DFT results

## V$_{3}$NbS$_{8}$ (Imm2, No. 44)
HSE06+D3(BJ) results
largest spin moment on one atom: 1.375 μB